- defect complex of W_Ga and H near the interface of amorphous SiO2 on amorphous InGaZnO4, at a depth of 6.1 Å in amorphous InGaZnO4 from interface 1: r²SCAN (remark: one site in one model; shallow levels aren't counted; the passivant doesn't stay bonded at the defect; includes a wider rearrangement of the stack) Fermi-level-independent charge state in the band gap of amorphous InGaZnO4 4 e
- silicon on the gallium site near the interface of a-Al2O3 on a-InGaZnO4, at a depth of 2.1 Å in amorphous InGaZnO4 from interface 1: TASK (remark: one site in one model; shallow levels aren't counted) Fermi-level-independent charge state in the band gap of amorphous InGaZnO4 1 e
- hafnium on the gallium site near the interface of a-HfO2 on a-InGaZnO4, at a depth of 2.9 Å in amorphous InGaZnO4 from interface 1: HISS (remark: one site in one model; shallow levels aren't counted) Fermi-level-independent charge state in the band gap of amorphous InGaZnO4 1 e